First-principles data

When an In atom (bonded to 6 O; 3.71 Å from the defect) at an O vacancy holding one H (charge -1; as H on metal; the missing O was bonded to 2 In, 1 Ga and 1 Zn; nearest metals Zn at 2.0 Å, In at 2.2 Å, In at 2.3 Å, Ga at 2.5 Å and Ga at 3.3 Å) in a-In–Ga–Zn–O with cation ratio In:Ga:Zn = 4:1:1 is calculated with HSE06 on r2SCAN geometries (remark: such values missed their lab check, which had only other elements; a learned potential made the glass; it may ionize in a larger cell; metals trap two of the electrons, and in HSE06 such forms are almost never as stable as charge +1), the quadrupole coupling C_Q of ¹¹⁵In is 173 MHz. We ran r2SCAN on vacancy-mediated migration of iridium in wolfram (space group No. 223) (on W's site, paired with a vacancy of W) (remark: this method missed its lab check on differences between solutes) and found that its activation energy of diffusion with equilibrium vacancies is 7.01 eV and its activation energy of diffusion at a fixed vacancy concentration is 3.25 eV. We ran DD-RSH-CAM on Na on Mo's site in 3R-MoS2 (space group R3m) and found that its transition level above valence band (0/-1) is 0.09 eV. We ran transition-state theory with Eckart tunneling on PBE0-D3(BJ)//ωB97X-D3(BJ) on the gas-phase ligand exchange between Nb(N(CH3)2)5 and Si2H6 yielding Nb(N(CH3)2)4(SiH3) and SiH3N(CH3)2 (remark: not checked against measurements) and found that its log10 of the rate constant in cm³ molecule⁻¹ s⁻¹ (100 °C, high-pressure limit) is -32.3, its log10 of the rate constant in cm³ molecule⁻¹ s⁻¹ (200 °C, high-pressure limit) is -29.0, its log10 of the rate constant in cm³ molecule⁻¹ s⁻¹ (300 °C, high-pressure limit) is -26.9 and its log10 of the rate constant in cm³ molecule⁻¹ s⁻¹ (400 °C, high-pressure limit) is -25.4. When scandium on a lattice site (ScTi) in titanium (space group No. 194) is calculated with PBEsol on r2SCAN geometries (remark: not checked against measurements), the solution energy (against bulk Sc) is 0.25 eV. When a Zn atom (neighbours O at 1.96, 1.96 and 2.03 Å; H at 1.62 Å; nearest metal In at 2.80 Å; 1.62 Å from the defect) at an O vacancy holding one H (charge -1; as H on metal; the missing O was bonded to 2 In and 2 Zn; nearest metals In at 1.9 Å, Zn at 2.1 Å, Zn at 2.1 Å, In at 2.2 Å and Zn at 3.5 Å) in amorphous In-Zn oxide (In:Zn = 1:2) is calculated with HSE06 ΔSCF on r2SCAN geometries (remark: not checked against measurements; a learned potential made the glass; it may ionize in a larger cell; metals trap two of the electrons, and in HSE06 such forms are almost never as stable as charge +1; without the cell's charged background, about 0.2 eV higher per unit of positive charge), the core-level Zn 2p binding-energy shift (relative to its element's mean in the defect-free film) is -0.02 eV. When a Zn atom (bonded to 4 O; 3.90 Å from the defect) at an O vacancy (charge +2; the missing O was bonded to 2 Ga and 1 Zn; nearest metals Ga at 2.0 Å, Ga at 2.1 Å, Zn at 2.1 Å, Ga at 2.2 Å and Ga at 3.2 Å) in amorphous Ga-Zn oxide (Ga:Zn = 1:1) is calculated with r2SCAN (remark: such values missed their lab check; a learned potential made the glass; includes a lasting rearrangement of the glass), the quadrupole coupling C_Q of ⁶⁷Zn is 14.7 MHz and the field-gradient asymmetry η is 0.26. We ran HISS on a Ga vacancy near the interface of pseudomorphic Al0.5Ga0.5N on GaN(0001) (1.6 Å into the Al0.5Ga0.5N from interface 1, the Ga face, (0001), of GaN against Al0.5Ga0.5N, at a site bonded to 4 N) (remark: one site in one model; a metastable level in HSE06; the defect moves or rebonds away from this site; a broken-symmetry spin state; the same calculation in HSE06 missed its lab check) and found that its transition level above valence band of GaN (+2/+1) is 0.35 eV. When the reaction SiH2I2* → SiH2I* + I* on Si-terminated tetragonal MoSi2(112) precovered with 8.1 Cl per nm² (1.24 nm² cell) is calculated with r2SCAN+rVV10//rev-vdW-DF2 (remark: the same calculation in rev-vdW-DF2 missed its lab check on clean surfaces' barriers; the surface itself rearranges; the layer rearranges into a higher form than its reference, and a lower one may exist; the layer rearranges into a lower form than its reference; the layer has a lower arrangement that the search missed; may include a further rebuilding of the surface; the barrier may be too low, as DFT didn't follow the whole path), the reverse activation barrier from the separately adsorbed products is 1.25 eV. When an extra Rh atom in amorphous TiSi2O6 (charge 0, mean over cells' lowest sites) is calculated with r2SCAN+rVV10 on r2SCAN geometries (remark: not checked against measurements; a learned potential made the glass), the solution energy (against bulk Rh) is 2.56 eV and the solution energy (against a free Rh atom) is -3.22 eV. We ran LC-ωPBE-D3(BJ)/SMD//B3LYP-D4 on the aqueous cleavage of the Si-O bond of Si(CH=CH2)(CH3)2-OSiH3 (a cluster model of a silylated oxide or low-k film) by acid hydrolysis with H3O⁺ (3 further explicit waters, etchant at 1 mol/L, direct path with no adduct) (remark: this method missed its lab check; probably too high, as the hydronium must stay beside the bond) and found that its Gibbs energy of the reactant complex relative to the separated reactants (25 °C) is 31.6 kJ/mol, its Gibbs energy of the transition state relative to the separated reactants (Si-O forms, Si-O breaks and H transfer, 25 °C) is 92.2 kJ/mol and its Gibbs energy of the product complex relative to the separated reactants (25 °C) is 44.9 kJ/mol. We ran harmonic transition-state theory on RPBE//rev-vdW-DF2 on the reaction Si2H6* → SiH3SiH2* + H* on Co/Si-terminated CoSi(100) precovered with 13.7 Si per nm² (1.17 nm² cell) (remark: the reactant is unbound in this method, so this means little) and found that its log10 of the forward rate constant in s⁻¹ (200 °C) is 6.6, its log10 of the forward rate constant in s⁻¹ (300 °C) is 7.5 and its log10 of the forward rate constant in s⁻¹ (400 °C) is 8.1. When the etch step (*Si)2(*SiCl)SiCl → the surface without it + SiCl2(g) (SiCl2 leaving, with its neighbour's Cl; doped with As; As in place of a subsurface Si, two bonds from the site) on Cl-terminated Si(100)-(2×1) (one Cl per dimer atom) (1.18 nm² cell) is calculated with r2SCAN+rVV10 (remark: the saddle covers only part of the step), the Si-Cl distance at the transition state (a bond that the reaction forms) is 2.31 Å, the Si-Cl distance at the transition state (a bond that the reaction breaks) is 2.76 Å, the Si-Si distance at the transition state (a bond that the reaction breaks, shortest of 3) is 2.36 Å and the Si-Si distance at the transition state (a bond that the reaction breaks, longest of 3) is 2.42 Å. When an Ag atom dissolved interstitially in amorphous SiOCN with 11% H content (charge 0, mean over cells) is calculated with r2SCAN (remark: not checked against measurements; the glass is a bond-switching model), the barrier to migrate 10 Å from its lowest site is 1.05 eV. We ran transition-state theory with Eckart tunneling on PW6B95-D3(BJ)//ωB97X-D3(BJ) on the gas-phase oxidative addition of PH3 to Ru(dmbd)(CO)2 to give RuH(dmbd)(PH2)(CO)2 (dmbd: 2,3-dimethylbutadiene) (remark: the same calculation in ωB97M-V missed its lab check on rates; a lower saddle may exist; overstated, as the saddle lies below the reactants; may be far slower at low pressure; the pair may be trapped as a complex) and found that its log10 of the rate constant in cm³ molecule⁻¹ s⁻¹ (100 °C, high-pressure limit) is -10.2, its log10 of the rate constant in cm³ molecule⁻¹ s⁻¹ (200 °C, high-pressure limit) is -11.0, its log10 of the rate constant in cm³ molecule⁻¹ s⁻¹ (300 °C, high-pressure limit) is -11.5 and its log10 of the rate constant in cm³ molecule⁻¹ s⁻¹ (400 °C, high-pressure limit) is -11.8. We ran LAK ΔSCF on r2SCAN geometries on a metal with a share of the trapped electrons at an O vacancy (charge 0) in a-In–Ga–Zn–O with cation ratio In:Ga:Zn = 2:1:3 (remark: not checked against measurements; a learned potential made the glass; some sites may ionize in a larger cell; some sites include a lasting rearrangement of the glass) and found that its core-level In 3d binding-energy shift (relative to its element's mean in the defect-free film, mean over the 5 sites where it's bonded to 5 O) is -0.56 eV, its core-level Zn 2p binding-energy shift (relative to its element's mean in the defect-free film, mean over 7 sites where that is Zn) is 0.07 eV, its core-level Zn 2p binding-energy shift (relative to its element's mean in the defect-free film, lowest of 7 sites where that is Zn) is -0.19 eV, its core-level Zn 2p binding-energy shift (relative to its element's mean in the defect-free film, highest of 7 sites where that is Zn) is 0.58 eV and its scatter (1σ) of the core-level Zn 2p binding-energy shift (over 7 sites where that is Zn) is 0.24 eV. When an O vacancy with added NH near the interface of SiO2 on relaxed Si0.25Ge0.75(001) (0.0 Å into the amorphous SiO2 from interface 1) is calculated with r2SCAN (remark: one site in one model; this method missed its lab check), the N-H bond length (charge state 0) is 1.020 Å, the harmonic N-H stretch wavenumber (charge state 0) is 3426 cm-1, the anharmonic N-H stretch wavenumber (charge state 0) is 3268 cm-1, the harmonic N-D stretch wavenumber (charge state 0) is 2503 cm-1 and the anharmonic N-D stretch wavenumber (charge state 0) is 2419 cm-1. When a silver atom occupying a silicon lattice site (AgSi) in β-trisilicon tetranitride (charge -1, spin 1, about Cs symmetry, nucleus: N with 2 Si at 1.69 Å and 1 Ag at 2.03 Å, 2.03 Å from the atom with the most spin) is calculated with DD-PBE0 on HSE06 geometries, the isotropic ¹⁴N hyperfine coupling a is 24.0 MHz, the axial ¹⁴N hyperfine coupling b (A∥ = a + 2b) is 7.33 MHz, the quadrupole coupling eQVzz/h of ¹⁴N is -2.61 MHz and the net spin on the atom (in its Voronoi cell) is 0.359 electrons. We ran HSE06 on an interstitial chromium atom (Cr_{i}) in ordered Ga0.75Al0.25P (space group No. 215) (an ordered alloy) and found that its distance from the Cr atom to its nearest neighbour, P (charge +2) is 2.38 Å, its distance from the Cr atom to its nearest neighbour, P (charge +1) is 2.44 Å and its distance from the Cr atom to its nearest neighbour, P (charge 0) is 2.43 Å. We ran r2SCAN on HSE06 geometries on the yttrium-scandium pair (YHf–ScHf) in monoclinic hafnium(IV) oxide (space group No. 14) (charge -1, spin 1/2, about C1 symmetry, nucleus: O with 1 Sc at 2.15 Å and 2 Hf at 2.17 to 2.22 Å, with the most spin) (remark: this charge is never the stable one; in a test radical the isotropic part was over 25% off the all-electron value) and found that its isotropic ¹⁷O hyperfine coupling a is -78.9 MHz and its axial ¹⁷O hyperfine coupling b (A∥ = a + 2b) is -101 MHz. When a substrate-free HfO2 film with a thickness of 6 cation layers, cut parallel to the (111) plane of the polar Pca21 crystal (polar axis c, with 1 × (OH⁻ added on the positive face and H⁺ added on the negative face), doped with 2 Y for Hf and 1 O vacancy per 45 Å² cell, dopants in the outermost cation layer at the polarization's positive face) is calculated with r2SCAN+rVV10 (remark: not checked against measurements; includes a lasting rearrangement of the host), the mean change on doping in the bond vectors of cation layer 1 (counted from the polarization's positive face) is 0.51 Å, the mean change on doping in the bond vectors of cation layer 2 (counted from the polarization's positive face) is 0.10 Å, the mean change on doping in the bond vectors of cation layer 3 (counted from the polarization's positive face) is 0.02 Å, the mean change on doping in the bond vectors of cation layer 4 (counted from the polarization's positive face) is 0.01 Å, the mean change on doping in the bond vectors of cation layer 5 (counted from the polarization's positive face) is 0.00 Å and the mean change on doping in the bond vectors of cation layer 6 (counted from the polarization's positive face) is 0.00 Å. When the second transition state of Si-O bond breaking during aqueous etching of SiO2 with HF (modeled by the Si(OSiH3)2(OH)-OH cluster) (3 further explicit waters, etchant at 1 mol/L, associative path; at this point: 3 H transfers) is calculated with ωB97M-V/SMD//B3LYP-D4, the Si-O Wiberg bond order (bond to the leaving group) is 0.65, the intrinsic atomic orbital charge on the central Si is 1.90 e and the intrinsic atomic orbital charge on the leaving O is -0.85 e. We ran r2SCAN ΔSCF on HSE06 geometries on a Si atom (bonded to 4 O at 1.56 to 1.87 Å; 1.6 Å from the defect's centre; 4.6 Å into the amorphous SiO2 from the interface) at an O vacancy (charge +2; 5.7 Å into the amorphous SiO2 from the interface) in a stack of orthorhombic Hf0.5Zr0.5O2(100) slab supported on non-crystalline SiO2 (remark: atoms' shifts narrowly missed their lab check; one small model of the interface; the alloy is an ordered stand-in; includes a wider rearrangement of the stack; the frozen core made Si's shifts 12% too large in test molecules) and found that its core-level Si 2p binding-energy shift (relative to the same atom without the defect) is 1.87 eV. When CH3C(CH)OH adsorbed on the Ir(100) surface is calculated with rev-vdW-DF2 (remark: this method missed its lab check), the formation energy (against CH4(g), H2O(g) and H2(g)) is 1.83 eV. We ran harmonic transition-state theory on RPBE//rev-vdW-DF2 on the decomposition of HCl* to Cl* and H* on the (100) surface of RuAl, Al-terminated and precovered with 5.6 Cl per nm² (1.07 nm² cell) (remark: an adsorbed state may be short-lived; the search may have missed a lower arrangement of the layer) and found that its log10 of the forward rate constant in s⁻¹ (200 °C) is 9.1, its log10 of the forward rate constant in s⁻¹ (300 °C) is 9.9 and its log10 of the forward rate constant in s⁻¹ (400 °C) is 10.4. We ran RPBE on r2SCAN geometries on vacancy-mediated migration of manganese in trimolybdenum silicide (space group No. 223) (on Mo's site, paired with a vacancy of Mo) and found that its magnetic moment of Mn (at the transition state) is 1.18 μB. When the surface step with line direction [0001] on the (10-10) plane of cobalt metal (space group No. 194) (unreconstructed, terrace ending in a close pair of planes, one layer high, from the vicinal (3-1-20) surface with terraces 6.1 Å wide, lowest-energy edge termination in PBEsol, whose least coordinated atom is Co with 7 neighbours) is calculated with r2SCAN+rVV10 on rescaled PBEsol geometries (remark: such dipoles came out smaller than the few measured ones), the step dipole moment per period (positive if it lowers the work function) is 0.146 D. When an O atom (bonded to 2 In and 2 Zn; 3.95 Å from the defect) at an O vacancy (charge 0; the missing O was bonded to 1 In, 2 Ga and 1 Zn; nearest metals In at 1.6 Å, Ga at 1.7 Å, Ga at 2.3 Å, Zn at 2.8 Å and Ga at 3.4 Å) in amorphous In-Ga-Zn oxide (In:Ga:Zn = 2:3:1) is calculated with LAK on r2SCAN geometries (remark: such values missed their lab check; a learned potential made the glass), the quadrupole coupling C_Q of ¹⁷O is 1.31 MHz. When C2H4(ads) on HfSi(210) (Si-term., b < c < a) is calculated with detailed balance with unit sticking on RPBE//rev-vdW-DF2 (remark: the same calculation in rev-vdW-DF2 missed its lab check on binding energies), the log10 of the desorption rate constant in s⁻¹ (200 °C) is 13.2, the log10 of the desorption rate constant in s⁻¹ (300 °C) is 13.5 and the log10 of the desorption rate constant in s⁻¹ (400 °C) is 13.7. We ran r2SCAN on an O atom (bonded to 2 In and 1 Ga; 3.09 Å from the defect) at interstitial H (charge -1; as a hydroxyl; nearest metals Zn at 2.4 Å, In at 2.5 Å, Zn at 2.7 Å, In at 2.9 Å and In at 3.0 Å) in amorphous In-Ga-Zn oxide (In:Ga:Zn = 2:1:2) (remark: not checked against measurements; a learned potential made the glass; it may ionize in a larger cell; metals trap two of the electrons, and in HSE06 such forms are almost never as stable as charge +1; without the cell's charged background, about 0.2 eV higher per unit of positive charge; with the core hole its sign may differ) and found that its initial-state O 1s binding-energy shift (relative to its element's mean in the defect-free film) is 0.29 eV and its initial-state O 1s binding-energy shift (relative to the same atom without the defect) is -0.23 eV. When the vacancy-yttrium pair (VAl–YAl) in aluminium nitride (charge 0, spin 3/2, about Cs symmetry, nucleus: Al with 4 N at 1.87 to 1.89 Å, 1.87 Å from the atom with the most spin, mean of 2 alike) is calculated with HSE06, the quadrupole coupling eQVzz/h of ²⁷Al is -3.31 MHz, the field-gradient asymmetry η is 0.61, the net spin on the atom (in its Voronoi cell) is 0.000 electrons, the net s spin on the atom (in its PAW sphere) is -0.003 electrons, the net p spin on the atom (in its PAW sphere) is -0.005 electrons and the net d spin on the atom (in its PAW sphere) is 0.004 electrons. When the 14 O atoms (those within 4 Å of the defect) at an O vacancy holding one H (charge -1; as H on metal; the missing O was bonded to 3 Ga; nearest metals Ga at 1.7 Å, Ga at 1.8 Å, Ga at 2.2 Å, Zn at 2.9 Å and Ga at 3.1 Å) in amorphous oxide of Ga and Zn in the atomic ratio 2:1 is calculated with r2SCAN (remark: not checked against measurements; a learned potential made the glass; metals trap two of the electrons; without the cell's charged background, about 0.2 eV higher per unit of positive charge), the mean initial-state O 1s binding-energy shift (relative to the same atoms without the defect) is -0.17 eV.